{"formula": "MgMnGe2O6", "sg": "P21/c", "xc": "r2SCAN+U", "calculated band gap [eV]": 1.81}
{"formula": "K4NpO5", "sg": "P-1, No. 2", "xc": "DFT (r2SCAN)", "calculated band gap [eV]": 1.98}
{"formula": "MgSiF6", "sg": "Fm-3m", "xc": "DFT (r2SCAN)", "calculated band gap [eV]": 8.56}
{"formula": "Cr2TeO6", "sg": "P42/mnm, No. 136", "xc": "GW (G0W0@r2SCAN)", "calculated band gap [eV]": 3.03}
{"formula": "K2Fe4Cm2O11", "sg": "Cmmm", "xc": "hybrid DFT (HSE06)", "calculated band gap [eV]": 0.00}
{"formula": "Cu2MnPaO6", "sg": "P1", "xc": "hybrid DFT (HSE06)", "calculated band gap [eV]": 2.96}
{"formula": "Sr12MgAu5", "sg": "Immm, No. 71", "xc": "DFT (r2SCAN)", "calculated band gap [eV]": 0.00}
{"formula": "Cs2Mg(SCN)4·2H2O", "sg": "C2/c", "xc": "hybrid DFT (HSE06)", "calculated band gap [eV]": 5.11}